formula & space group & functional & reflectance (450 nm) [%] & reflectance (550 nm) [%] & reflectance (633 nm) [%] & reflectance (650 nm) [%] \\
\hline
La6Mg5Sn & Cmmm & r2SCAN meta-GGA & 54 & 58 & 60 & 60 \\
Fr3Cu2Br7 & I4/mmm & r²SCAN+rVV10 & 6 & 1 & 9 & 12 \\
Mg$_{4}$Pt$_{2}$GaSi (magnesium platinum gallium silicide) & P-6m2, hexagonal & r2SCAN meta-GGA & 46 & 51 & 52 & 51 \\
MgCoP (magnesium cobalt phosphide) & P4/nmm, tetragonal & r2SCAN meta-GGA & 38 & 33 & 40 & 42 \\
HfNb$_{2}$Sb (hafnium niobium antimonide) & Cmcm, orthorhombic & r2SCAN meta-GGA & 52 & 51 & 54 & 54 \\
Sc$_{3}$FePd$_{2}$ intermetallic & P4/mmm, tetragonal & r2SCAN meta-GGA & 40 & 46 & 55 & 58 \\
CoIr$_{3}$ intermetallic & Pm-3m, cubic & r2SCAN meta-GGA & 75 & 76 & 77 & 77 \\
LaPdAgZn & R3m & r2SCAN meta-GGA & 44 & 51 & 62 & 62 \\
PdPt7Bi2Sb2 & I4/mmm & r2SCAN meta-GGA & 58 & 61 & 68 & 69 \\
La$_{3}$Ir$_{2}$Ge$_{7}$ (lanthanum iridium germanide) & Cmmm, orthorhombic & r2SCAN meta-GGA & 52 & 54 & 52 & 52 \\
AsSeZr & P4/nmm, tetragonal & r2SCAN meta-GGA & 44 & 40 & 41 & 41 \\
GeSbSc$_{2}$ & Cmcm, orthorhombic & r2SCAN meta-GGA & 45 & 46 & 45 & 45 \\
BS$_{5}$Y$_{6}$ & C2/m, monoclinic & r2SCAN meta-GGA & 19 & 26 & 34 & 35 \\
SrPt$_{3}$In$_{3}$ intermetallic & Pmmn, orthorhombic & r2SCAN meta-GGA & 51 & 61 & 67 & 67 \\
Ca$_{2}$Rh$_{2}$Sn$_{3}$ intermetallic & C2/m, monoclinic & r2SCAN meta-GGA & 44 & 46 & 46 & 46 \\
Ba2Zn7In & P-4m2 & r2SCAN meta-GGA & 53 & 66 & 66 & 66 \\